Calculated properties

r²SCAN+rVV10 run on amorphous phase of HfAl₂O₅, reaction Hf-O + HCl → Hf-Cl + H-O of one molecule with one Hf-O bond, representative Hf–O bond of 2.11 Å, attacked Hf 7-coordinated by O, leaving O bonded to 2 Al and 1 Hf at 100° and 101° to the bond, product state (remark: a learned potential made the glass; other bonds change too; the molecule falls apart with no barrier; the attacked bond doesn't fully break) finished: distance from the attacked Hf to the leaving O = 2.50 Å, distance from the attacked Hf to the molecule's Cl = 2.53 Å, distance from the molecule's Cl to the transferred H = 2.55 Å, distance from the leaving O to the transferred H = 0.98 Å